DFT results

Li2FeBr4 (space group Cmmm), Cr substituting for Fe, 1 in 4
functional: HISS
cell spin magnetic moment: 16 μ_B
largest on-site spin moment: 3.740 μ_B

corundum-type gallia, iron substitutional on gallium, 1 out of 16
functional: r2SCAN+rVV10
cell spin magnetic moment: 5 μ_B
largest on-site spin moment: 4.013 μ_B

CdI2-type tin(IV) selenide, vanadium substitutional on tin, dopant: V, 11.1%
functional: r2SCAN+SOC
remark: doubtful: the moment doesn't fit the electron count, so bands are partly filled on this k-mesh
cell spin magnetic moment: 1.154 μ_B
largest on-site spin moment: 1.578 μ_B
maximum magnitude of the site-projected orbital moment: 0.018 μ_B

Cu2RbCs3As2 (space group Pm, monoclinic), barium substitutional on rubidium, 1 out of 4
functional: PBEsol+D3(BJ)+U
remark: doubtful
cell spin magnetic moment: 0.015 μ_B
largest on-site spin moment: 0.001 μ_B

CsAcS2 (space group R-3m), Cl substituting for S, 1 in 14
functional: TASK
remark: doubtful
cell spin magnetic moment: 0.215 μ_B
largest on-site spin moment: 0.016 μ_B

Zn2CdMgO4 (space group Amm2, orthorhombic), manganese substitutional on zinc, 1 out of 8
functional: DFT (PBEsol)
cell spin magnetic moment: 4.927 μ_B
largest on-site spin moment: 4.182 μ_B

aluminium oxide (space group Pm, monoclinic), chlorine substitutional on oxygen (site 8 of 9), 1 out of 18
functional: DFT (r2SCAN)
cell spin magnetic moment: 1 μ_B
largest on-site spin moment: 0.115 μ_B

LiNbO3-type MgTiO3 (space group R3c), Na substituting for Ti, 1 in 8
functional: DFT (PBEsol)
cell spin magnetic moment: 3 μ_B
largest on-site spin moment: 0.536 μ_B